1. Al-decorated O vacancy (2 adjacent Hf replaced with 2 Al) in the vicinity of the a-HfO2-on-a-SiO2 interface, 1.2 Å deep in a-HfO2, measured from interface 1: HSE06 hybrid DFT (remark: one site in one model; this method missed its lab check) isotropic O-17 hyperfine coupling of the atom with the most spin (charge state +1) -57.4 MHz